Compound  Symmetry  System  Functional  Remark  E_vac − E_CBM [eV]
Mg2RuH6  Fm-3m  (1 1 1) facet, thickness t = 3.8 Å  r²SCAN  -  1.64
MnTeMoO6  -  neutral Mo vacancy in a sheet, 36-atom cell  GGA-PBEsol  doubtful  4.98
CsLaTe2  R-3m  (11-20) surface, 9.4 Å film  r²SCAN  -  2.38
Bi3InSb2Te9  -  neutral Va_Te center (site 2 of 9) in a sheet, 30-atom simulation cell  LDA  doubtful  4.77
KLiZnTe2  C2/m  (1 0 0) facet, thickness t = 12.0 Å  GGA-PBEsol  -  2.68
NbVO5  P21/m  (0 1 0) facet, thickness t = 7.4 Å  r²SCAN  -  5.03
MgSnSi2O6  -  neutral O vacancy (next to 1 Mg and 2 Si) in a sheet, 30-atom cell  GGA-PBEsol  doubtful  1.13
HfZrSSe3  Cm  free-standing 2D crystal, 1-layer  LDA  -  5.37
inverse perovskite Sr3GeO  Pnma  (0 0 1) facet, thickness t = 14.1 Å  HSE  -  1.54
Cd6SSe5  P31m  (10-10) facet, thickness t = 6.4 Å  r²SCAN  -  3.93
Sr5N2S2  C2/m  (010) surface, 9.7 Å film  r2SCAN+D3(BJ)+SOC  -  2.05
Sn4OF6  P212121  (0 1 0) facet, thickness t = 10.7 Å  HISS+SOC  -  2.00
Mg2HgS3  Fdd2  (0 1 0) facet, thickness t = 12.1 Å  optB88-vdW  -  4.49
Ca4BiTe2I  I4/mmm  (1 0 0) facet, thickness t = 12.7 Å  GGA-PBEsol  -  3.03
KZrF5  Immm  (1 0 0) facet, thickness t = 10.4 Å  r2SCAN+D3(BJ)-ATM  -  1.95
Ce2N2Se  P-3m1  (10-11) surface, 12.1 Å film  HSE  -  1.34